LiSb2Te2 (space group Cm); r2SCAN+rVV10; shear modulus: 16 GPa; Young's modulus: 40 GPa
B27-titanium monoboride; r2SCAN; shear modulus: 202 GPa; Young's modulus: 462 GPa; vs experiment: Young's modulus 371 GPa
AgPd5Se (space group P4/mmm); r2SCAN; shear modulus: 42 GPa; Young's modulus: 116 GPa
GaPd6O8 (space group Fm-3m); r2SCAN; shear modulus: 33 GPa; Young's modulus: 91 GPa
GaCuSiTe4 (space group Pc); r2SCAN+rVV10; shear modulus: 24 GPa; Young's modulus: 61 GPa
TaSbO4 (space group P-1); r2SCAN; shear modulus: 49 GPa; Young's modulus: 123 GPa
ReAsTeO7 (space group Pc); r2SCAN+rVV10; shear modulus: 17 GPa; Young's modulus: 42 GPa
tin sesquiselenide (Sn2Se3) (space group P21/m); r2SCAN+rVV10; shear modulus: 16 GPa; Young's modulus: 40 GPa
Re2O5F (space group P4/mmm); r2SCAN; shear modulus: 112 GPa; Young's modulus: 289 GPa
ZnNi2O5 (space group C2/m); r2SCAN; shear modulus: 31 GPa; Young's modulus: 84 GPa
Mo3GaSe3 (space group P-3); r2SCAN; shear modulus: 21 GPa; Young's modulus: 53 GPa
WSi2N4 (space group P63/mmc); r2SCAN; shear modulus: 83 GPa; Young's modulus: 199 GPa
VScC (space group C2/m); r2SCAN; shear modulus: 55 GPa; Young's modulus: 141 GPa
Ti13N16 (space group I-43m); r2SCAN; shear modulus: 148 GPa; Young's modulus: 370 GPa
CuPN2 (space group I-42d); r2SCAN+rVV10; shear modulus: 108 GPa; Young's modulus: 280 GPa
BaAl2Si3S10 (space group P4/mcc); r2SCAN+rVV10; shear modulus: 15 GPa; Young's modulus: 36 GPa
Co5B2As (space group I4/mcm); r2SCAN; shear modulus: 85 GPa; Young's modulus: 225 GPa
Cd3TeSeS (space group P3m1); r2SCAN+rVV10; shear modulus: 14 GPa; Young's modulus: 40 GPa
Er6MnAl5O18 (space group P-1); r2SCAN; shear modulus: 114 GPa; Young's modulus: 291 GPa
Al4BiAg3O12 (space group Im-3); r2SCAN; shear modulus: 134 GPa; Young's modulus: 332 GPa
NiAs-type niobium monosulfide; r2SCAN; shear modulus: 104 GPa; Young's modulus: 263 GPa
Heusler Cu2HfAl (space group Fm-3m); r2SCAN; shear modulus: 59 GPa; Young's modulus: 155 GPa
La2SbTe (space group P4/mmm); r2SCAN+rVV10; shear modulus: 32 GPa; Young's modulus: 82 GPa
In3SbSe3 (space group Pm); r2SCAN+rVV10; shear modulus: 13 GPa; Young's modulus: 34 GPa